Calculated properties

With r2SCAN + spin-orbit coupling, we obtain for mobile holes (h⁺) in orthorhombic SrZrF6 (Cmme, #67) a S at carrier concentration 1e+18 cm⁻³ and T = 600 K of 800 μV/K, a S at carrier concentration 1e+19 cm⁻³ and T = 600 K of 602 μV/K, a S at carrier concentration 1e+20 cm⁻³ and T = 600 K of 404 μV/K and a S at carrier concentration 1e+21 cm⁻³ and T = 600 K of 213 μV/K. With DFT (r2SCAN), we obtain for La2YScO6 (P21/c) (at 600 K) a phonon thermal conductivity (κ_ph) of 1.5 W m⁻¹ K⁻¹, an isotopically pure lattice thermal conductivity of 1.5 W m⁻¹ K⁻¹, a lattice thermal conductivity at a crystallite size of 100 nm of 1.4 W m⁻¹ K⁻¹, a phonon thermal diffusivity of 0.56 mm²/s, a ρc_v of 2.75 MJ/(m³ K) and a heat-capacity-weighted anharmonic phonon linewidth as a percentage of frequency of 8.0. Calculations on hexagonal Pr7Pt3 (P6_3mc, #186) with DFT (r2SCAN) yield a SC gap with 4f magnetism ignored of 0.25 meV, a relative spread of the superconducting gap, neglecting 4f magnetic moments of 15 %, a London penetration depth λ_L without 4f magnetic moments of 140 nm, a coherence length in the absence of 4f local moments of 110 nm, a renormalized Sommerfeld coefficient γ_0(1 + λ_ep) of 34 mJ/(K² mol of formula units) and a D(E_F) including both spins of 0.87 per eV per atom. With HSE06 + spin-orbit coupling, we obtain for orthorhombic Sr3In4Pb (Cmcm, #63) an intrinsic electrical conductivity in the a direction divided by the relaxation time at 300 K of 110 ×10¹⁸ per Ω m s, an intrinsic electrical conductivity in the a direction divided by the relaxation time at 600 K of 110 ×10¹⁸ per Ω m s, an intrinsic electrical conductivity in the a direction divided by the relaxation time at 900 K of 110 ×10¹⁸ per Ω m s, an undoped electrical conductivity over relaxation time along the b axis at 300 K of 56 ×10¹⁸ per Ω m s, an undoped electrical conductivity over relaxation time along the b axis at 600 K of 57 ×10¹⁸ per Ω m s and an undoped electrical conductivity over relaxation time along the b axis at 900 K of 59 ×10¹⁸ per Ω m s. With DFT (r2SCAN), we obtain for orthorhombic Sr3Rh8B6 (Fmmm, #69) a SC transition temperature (mu star = 0.10) of 0.00 K and a SC transition temperature (mu star = 0.16) of 0.00 K. With DFT (r2SCAN), we obtain for hexagonal YbZnPb (P6_3mc, #186) a ΔH_f of -0.48 eV/atom. Calculations on tetragonal CaRh2Ge2 (I4/mmm, #139) with DFT (r2SCAN) yield a pressure derivative of the highest mode frequency of 3.4 cm-1/GPa, a mode Grüneisen parameter of the highest-frequency phonon of 1.43, a min. Grüneisen γ (modes ≥ 50 cm-1) of 0.8 and a K of 113 GPa. With DFT (r2SCAN), we obtain for huntite-type YGa3(BO3)4 (R32) a d_NN(B–O) of 1.37 Å, a d_NN(Ga–O) of 1.93 Å and a d_NN(Y–O) of 2.33 Å. With r2SCAN and HSE06, we obtain for monoclinic AgPdSn2F11 (C2/m, #12) (remark: has imaginary modes) an electronic contribution to the dielectric constant of 2.40, a n of 1.55, an optical birefringence of 0.021, a below-bandgap Fresnel reflectance of 0.046, a high-frequency polarizability α_∞ of 17.1 Å³ per formula unit and a highest infrared-active longitudinal optical mode frequency of 664 cm-1. With r2SCAN + spin-orbit coupling, we obtain for electrons in SnNb2O6 (C2/c) a S at carrier concentration 1e+18 cm⁻³ and T = 600 K of -764 μV/K, a S at carrier concentration 1e+19 cm⁻³ and T = 600 K of -566 μV/K, a S at carrier concentration 1e+20 cm⁻³ and T = 600 K of -368 μV/K and a S at carrier concentration 1e+21 cm⁻³ and T = 600 K of -173 μV/K. Calculations on FrCmCl4 (P-1) (at 300 K) with r2SCAN+rVV10 yield a frequency below which phonons contribute 50% of κ_L in 100 nm grains of 22 cm-1 and a frequency below which phonons contribute 90% of κ_L in 100 nm grains of 83 cm-1. With DFT (r2SCAN), we obtain for tetragonal CuIn2AsS2 (I-4m2, #119) a d_NN(Cu–S) of 2.34 Å, a d_NN(In–S) of 2.52 Å and a d_NN(In–As) of 2.60 Å.